First-principles data

## Co$_5$Ni$_3$Pt$_2$ (No. 38), under +6.75% shear between [010] and [001]
HSEsol results
net magnetic moment μ: 1.35 μB per atom